Relaxed structures from a DFT study of AlH(CH3) adsorbed on Al/Ir-terminated IrAl(110) precovered with 9.8 F per nm²

They can include metastable forms and reference structures, such as a clean host or a free molecule. Learned potentials proposed many of the starting structures, and made any amorphous part.

A slab (Al33CF10H4Ir32), relaxed in rev-vdW-DF2 with the first 32 atoms held:
80
Lattice="10.4141 0 0 -3.4714 9.8185 0 0 0 25" pbc="T T F"
Ir 0.868 1.227 6
Al 3.471 1.227 6
Ir 6.075 1.227 6
Al 8.678 1.227 6
Al 0 3.682 6
Ir 2.603 3.682 6
Al 5.207 3.682 6
Ir 7.81 3.682 6
Ir -0.868 6.136 6
Al 1.736 6.136 6
Ir 4.339 6.136 6
Al 6.943 6.136 6
Al -1.736 8.591 6
Ir 0.868 8.591 6
Al 3.471 8.591 6
Ir 6.075 8.591 6
Al 0 0 8.126
Ir 2.603 0 8.126
Al 5.207 0 8.126
Ir 7.81 0 8.126
Ir -0.868 2.455 8.126
Al 1.736 2.455 8.126
Ir 4.339 2.455 8.126
Al 6.943 2.455 8.126
Al -1.736 4.909 8.126
Ir 0.868 4.909 8.126
Al 3.471 4.909 8.126
Ir 6.075 4.909 8.126
Ir -2.603 7.364 8.126
Al 0 7.364 8.126
Ir 2.603 7.364 8.126
Al 5.207 7.364 8.126
Ir 0.873 1.23 10.218
Al 8.709 1.237 10.216
Al -0.014 3.669 10.196
Ir 2.608 3.663 10.176
Al 5.185 3.702 10.241
Ir 7.781 3.716 10.211
Al 1.744 6.124 10.223
Ir 4.302 6.161 10.181
Al 6.933 6.165 10.216
Al -1.756 8.599 10.214
Ir 6.045 8.616 10.185
Al 3.462 1.222 10.27
Ir 6.067 1.234 10.251
Ir -0.868 6.147 10.31
Ir 0.88 8.58 10.257
Al 3.471 8.601 10.293
Ir 7.803 0.172 12.205
Ir 4.207 2.574 12.226
Ir 9.382 2.603 12.17
Ir 0.991 4.74 12.164
Ir 5.914 5.093 12.16
Ir 7.624 7.537 12.19
Ir -1.039 9.8 12.209
Ir 2.638 7.26 12.328
Al 0.049 7.239 12.549
Al 1.74 9.816 12.539
Al 1.666 2.329 12.6
Al 6.88 2.592 12.58
Al 8.617 4.98 12.631
Al 5.178 7.487 12.739
Al 3.453 4.889 12.831
H 1.927 7.704 13.727
F -0.656 5.939 13.763
F -0.218 8.443 13.815
F 7.423 4.718 13.921
Al -3.005 9.71 13.875
F 9.119 0.035 13.984
F 5.837 2.557 13.97
F 0.633 1.772 14.079
F 5.346 0.095 14.225
F 4.991 7.366 14.616
F 3.461 5.121 14.69
Al 3.278 6.914 14.87
F -2.547 9.064 15.338
C 2.451 7.464 16.519
H 1.404 7.126 16.567
H 2.446 8.562 16.589
H 2.985 7.054 17.389

A slab (Al33CF10H4Ir32), relaxed in rev-vdW-DF2 with the first 32 atoms held:
80
Lattice="10.4141 0 0 -3.4714 9.8185 0 0 0 25" pbc="T T F"
Ir 0.868 1.227 6
Al 3.471 1.227 6
Ir 6.075 1.227 6
Al 8.678 1.227 6
Al 0 3.682 6
Ir 2.603 3.682 6
Al 5.207 3.682 6
Ir 7.81 3.682 6
Ir -0.868 6.136 6
Al 1.736 6.136 6
Ir 4.339 6.136 6
Al 6.943 6.136 6
Al -1.736 8.591 6
Ir 0.868 8.591 6
Al 3.471 8.591 6
Ir 6.075 8.591 6
Al 0 0 8.126
Ir 2.603 0 8.126
Al 5.207 0 8.126
Ir 7.81 0 8.126
Ir -0.868 2.455 8.126
Al 1.736 2.455 8.126
Ir 4.339 2.455 8.126
Al 6.943 2.455 8.126
Al -1.736 4.909 8.126
Ir 0.868 4.909 8.126
Al 3.471 4.909 8.126
Ir 6.075 4.909 8.126
Ir -2.603 7.364 8.126
Al 0 7.364 8.126
Ir 2.603 7.364 8.126
Al 5.207 7.364 8.126
Al 3.464 1.231 10.208
Ir 6.094 1.222 10.235
Al -0.025 3.696 10.223
Ir 2.571 3.704 10.235
Al 5.211 3.676 10.185
Ir 7.801 3.666 10.2
Ir -0.911 6.17 10.171
Al 1.718 6.154 10.214
Ir 0.844 8.622 10.18
Al 3.482 8.585 10.21
Ir 6.103 8.566 10.232
Ir 0.859 1.234 10.256
Al 8.681 1.227 10.274
Ir 4.335 6.146 10.271
Al 6.941 6.101 10.261
Al -1.729 8.597 10.278
Ir 4.223 2.556 12.14
Ir 0.651 5.093 12.147
Ir 2.631 0.057 12.249
Ir 9.407 2.623 12.211
Ir 5.964 4.86 12.198
Ir 2.4 7.506 12.169
Ir 4.247 9.809 12.2
Ir 7.799 7.293 12.326
Al 10.379 0.005 12.523
Al 5.165 0.075 12.549
Al 3.368 4.964 12.595
Al 1.741 2.599 12.669
Al 5.222 7.245 12.717
Al 6.951 2.327 12.824
Al -0.073 7.42 12.843
Al 8.634 4.946 13.131
F 2.215 4.189 13.819
F 3.819 6.284 13.803
F 5.508 1.361 13.876
F 0.534 2.294 13.905
H 7.57 7.191 13.949
F 4.932 8.498 13.935
F 6.755 3.64 14.014
F -3.313 9.681 14.318
F 2.619 0.293 14.543
F -0.296 7.672 14.619
F -1.475 4.996 14.785
Al -1.845 8.706 14.947
C -2.341 8.173 16.738
H 7.868 7.092 16.769
H 7.183 8.709 17.096
H -1.512 8.365 17.436

A slab (Al33CF10H4Ir32), relaxed in rev-vdW-DF2 with the first 32 atoms held:
80
Lattice="10.4141 0 0 -3.4714 9.8185 0 0 0 25" pbc="T T F"
Ir 0.868 1.227 6
Al 3.471 1.227 6
Ir 6.075 1.227 6
Al 8.678 1.227 6
Al 0 3.682 6
Ir 2.603 3.682 6
Al 5.207 3.682 6
Ir 7.81 3.682 6
Ir -0.868 6.136 6
Al 1.736 6.136 6
Ir 4.339 6.136 6
Al 6.943 6.136 6
Al -1.736 8.591 6
Ir 0.868 8.591 6
Al 3.471 8.591 6
Ir 6.075 8.591 6
Al 0 0 8.126
Ir 2.603 0 8.126
Al 5.207 0 8.126
Ir 7.81 0 8.126
Ir -0.868 2.455 8.126
Al 1.736 2.455 8.126
Ir 4.339 2.455 8.126
Al 6.943 2.455 8.126
Al -1.736 4.909 8.126
Ir 0.868 4.909 8.126
Al 3.471 4.909 8.126
Ir 6.075 4.909 8.126
Ir -2.603 7.364 8.126
Al 0 7.364 8.126
Ir 2.603 7.364 8.126
Al 5.207 7.364 8.126
Al 3.495 1.209 10.165
Ir 6.071 1.249 10.226
Al 8.664 1.215 10.224
Ir 0.84 1.252 10.227
Al -0.024 3.7 10.242
Ir 2.561 3.697 10.221
Al 5.177 3.686 10.245
Ir 7.775 3.709 10.207
Al 1.737 6.103 10.222
Ir 4.357 6.145 10.21
Ir -0.924 6.181 10.198
Al -1.727 8.623 10.212
Ir 0.892 8.583 10.214
Ir 6.107 8.564 10.198
Al 6.932 6.135 10.311
Al 3.455 8.587 10.292
Ir 2.538 0.186 12.128
Ir 4.078 2.529 12.161
Ir 9.3 2.594 12.187
Ir 5.869 4.915 12.247
Ir 0.587 5.086 12.204
Ir 2.517 7.286 12.229
Ir 4.389 9.772 12.25
Ir -2.61 7.549 12.356
Al -0.035 0.11 12.517
Al 0.007 7.568 12.488
Al 1.535 2.589 12.639
Al 6.716 2.174 12.715
Al 5.168 7.329 12.696
Al 8.495 4.98 12.77
F 5.37 1.259 13.817
F 0.417 1.441 13.828
H -1.774 7.743 13.758
Al 2.272 9.273 13.807
F 6.7 3.463 13.914
Al 3.643 4.365 13.865
F 0.416 8.889 13.893
F 1.83 3.774 14.046
F 3.091 6.03 13.977
F 8.171 5.362 14.606
F 5.494 7.073 14.566
Al 7.272 6.926 14.823
F 4.282 3.989 15.356
F 2.766 8.963 15.367
C -2.688 7.712 16.527
H -3.046 8.752 16.586
H -1.601 7.716 16.694
H 7.26 7.156 17.355

A slab (Al33CF10H4Ir32), relaxed in rev-vdW-DF2 with the first 32 atoms held:
80
Lattice="10.4141 0 0 -3.4714 9.8185 0 0 0 25" pbc="T T F"
Ir 0.868 1.227 6
Al 3.471 1.227 6
Ir 6.075 1.227 6
Al 8.678 1.227 6
Al 0 3.682 6
Ir 2.603 3.682 6
Al 5.207 3.682 6
Ir 7.81 3.682 6
Ir -0.868 6.136 6
Al 1.736 6.136 6
Ir 4.339 6.136 6
Al 6.943 6.136 6
Al -1.736 8.591 6
Ir 0.868 8.591 6
Al 3.471 8.591 6
Ir 6.075 8.591 6
Al 0 0 8.126
Ir 2.603 0 8.126
Al 5.207 0 8.126
Ir 7.81 0 8.126
Ir -0.868 2.455 8.126
Al 1.736 2.455 8.126
Ir 4.339 2.455 8.126
Al 6.943 2.455 8.126
Al -1.736 4.909 8.126
Ir 0.868 4.909 8.126
Al 3.471 4.909 8.126
Ir 6.075 4.909 8.126
Ir -2.603 7.364 8.126
Al 0 7.364 8.126
Ir 2.603 7.364 8.126
Al 5.207 7.364 8.126
Ir 0.876 1.221 10.224
Ir 6.083 1.225 10.221
Al 8.7 1.254 10.224
Al 0.021 3.673 10.18
Ir 2.609 3.667 10.214
Al 5.211 3.691 10.217
Ir 7.776 3.712 10.24
Al 1.698 6.118 10.206
Ir -0.913 6.168 10.239
Ir 4.279 6.163 10.19
Al 6.913 6.155 10.228
Al -1.734 8.6 10.239
Ir 0.888 8.584 10.235
Ir 6.043 8.616 10.19
Al 3.461 1.228 10.29
Al 3.471 8.596 10.283
Ir 0.652 4.971 12.148
Ir 7.769 0.153 12.204
Ir 4.315 2.527 12.225
Ir 9.452 2.658 12.154
Ir 5.82 5.106 12.19
Ir 7.529 7.549 12.185
Ir 2.499 0.041 12.259
Ir 2.44 7.319 12.314
Al 3.297 4.833 12.484
Al 5.218 0.018 12.622
Al 8.53 5.06 12.612
Al 6.974 2.6 12.712
Al -0.126 7.356 12.73
Al 0.062 0.265 12.775
Al 5.033 7.466 12.801
H 2.642 6.44 13.69
Al 2.322 2.208 13.806
F 7.397 4.248 13.828
F 0.507 2.039 13.86
F 2.156 4.1 13.907
F -1.486 6.399 13.85
F 5.791 2.326 13.996
F -0.19 8.562 14.042
F 9.314 0.025 14.067
F 2.17 9.67 14.487
F 4.556 7.71 14.623
Al 2.759 8.008 14.785
F 2.805 1.826 15.355
C 2.13 7.325 16.478
H 1.035 7.409 16.543
H 2.406 6.269 16.621
H 2.556 7.898 17.316

A slab (Al33CF10H4Ir32), relaxed in rev-vdW-DF2 with the first 32 atoms held:
80
Lattice="10.4141 0 0 -3.4714 9.8185 0 0 0 25" pbc="T T F"
Ir 0.868 1.227 6
Al 3.471 1.227 6
Ir 6.075 1.227 6
Al 8.678 1.227 6
Al 0 3.682 6
Ir 2.603 3.682 6
Al 5.207 3.682 6
Ir 7.81 3.682 6
Ir -0.868 6.136 6
Al 1.736 6.136 6
Ir 4.339 6.136 6
Al 6.943 6.136 6
Al -1.736 8.591 6
Ir 0.868 8.591 6
Al 3.471 8.591 6
Ir 6.075 8.591 6
Al 0 0 8.126
Ir 2.603 0 8.126
Al 5.207 0 8.126
Ir 7.81 0 8.126
Ir -0.868 2.455 8.126
Al 1.736 2.455 8.126
Ir 4.339 2.455 8.126
Al 6.943 2.455 8.126
Al -1.736 4.909 8.126
Ir 0.868 4.909 8.126
Al 3.471 4.909 8.126
Ir 6.075 4.909 8.126
Ir -2.603 7.364 8.126
Al 0 7.364 8.126
Ir 2.603 7.364 8.126
Al 5.207 7.364 8.126
Ir 0.847 1.245 10.215
Ir 6.049 1.235 10.242
Al 0.017 3.663 10.206
Ir 2.632 3.658 10.187
Ir 7.782 3.713 10.196
Ir 4.351 6.128 10.165
Al 6.917 6.166 10.243
Al -1.74 8.591 10.181
Al 3.477 8.573 10.2
Ir 6.036 8.629 10.211
Al 3.452 1.23 10.287
Al 8.676 1.249 10.259
Al 5.209 3.673 10.27
Ir -0.858 6.129 10.25
Al 1.727 6.124 10.263
Ir 0.873 8.585 10.275
Ir 7.699 0.005 12.166
Ir 2.366 0.055 12.194
Ir 9.401 2.637 12.19
Ir 0.785 4.843 12.204
Ir 2.624 7.424 12.18
Ir 7.67 7.504 12.168
Al 3.435 4.929 12.317
Ir 6.012 4.98 12.308
Ir 4.237 2.475 12.386
Al 6.931 2.525 12.608
Al 8.552 5.033 12.579
Al 0.027 7.279 12.582
Al 4.961 0.009 12.736
Al 10.277 0.093 12.728
F -1.156 6.389 13.809
F 0.355 8.647 13.823
F 0.19 1.528 13.942
H 4.488 2.046 13.934
Al 2.055 2.052 13.854
Al 5.716 7.099 13.866
F 6.184 0.165 13.984
F 1.54 3.739 14.029
F 3.948 7.133 14.005
F 5.761 9.019 14.028
F 6.856 2.722 14.486
Al 5.462 3.9 14.485
F 2.511 1.484 15.36
F 6.332 6.665 15.368
H 3.747 4.835 16.117
C 4.589 4.13 16.195
H 4.2 3.167 16.558
H 5.301 4.539 16.927

A slab (Al32F10Ir32), relaxed in rev-vdW-DF2 with the first 32 atoms held:
74
Lattice="10.4141 0 0 -3.4714 9.8185 0 0 0 25" pbc="T T F"
Ir 0.868 1.227 6
Al 3.471 1.227 6
Ir 6.075 1.227 6
Al 8.678 1.227 6
Al 0 3.682 6
Ir 2.603 3.682 6
Al 5.207 3.682 6
Ir 7.81 3.682 6
Ir -0.868 6.136 6
Al 1.736 6.136 6
Ir 4.339 6.136 6
Al 6.943 6.136 6
Al -1.736 8.591 6
Ir 0.868 8.591 6
Al 3.471 8.591 6
Ir 6.075 8.591 6
Al 0 0 8.126
Ir 2.603 0 8.126
Al 5.207 0 8.126
Ir 7.81 0 8.126
Ir -0.868 2.455 8.126
Al 1.736 2.455 8.126
Ir 4.339 2.455 8.126
Al 6.943 2.455 8.126
Al -1.736 4.909 8.126
Ir 0.868 4.909 8.126
Al 3.471 4.909 8.126
Ir 6.075 4.909 8.126
Ir -2.603 7.364 8.126
Al 0 7.364 8.126
Ir 2.603 7.364 8.126
Al 5.207 7.364 8.126
Ir 0.882 1.224 10.219
Al 8.718 1.243 10.191
Al -0.014 3.678 10.193
Ir 2.597 3.671 10.163
Al 5.179 3.692 10.224
Ir 7.768 3.724 10.236
Ir 4.312 6.143 10.153
Al 6.917 6.16 10.229
Al -1.748 8.593 10.228
Al 3.483 8.602 10.242
Ir 6.058 8.609 10.185
Al 3.462 1.211 10.253
Ir 6.065 1.243 10.26
Ir -0.861 6.148 10.296
Al 1.765 6.125 10.26
Ir 0.891 8.58 10.294
Ir 7.832 0.153 12.135
Ir 4.121 2.615 12.202
Ir 9.396 2.572 12.151
Ir 0.994 4.719 12.182
Ir 5.781 5.09 12.174
Ir 2.824 7.279 12.22
Ir 7.615 7.496 12.201
Ir -0.997 9.786 12.229
Al 0.1 7.124 12.548
Al 5.185 0.167 12.553
Al 1.621 2.28 12.613
Al 6.859 2.632 12.627
Al 8.496 4.952 12.556
Al 3.38 4.951 13.193
Al 5.279 7.501 13.176
F 5.811 1.716 13.81
F 7.326 4.061 13.832
F -0.953 5.905 13.759
F -0.175 8.335 13.784
F 2.206 8.897 13.837
F 5.641 9.499 13.919
Al -2.965 9.629 13.869
F 0.414 1.694 13.987
F 3.203 4.602 14.82
F 5.073 7.053 14.779
F -2.462 9.153 15.372
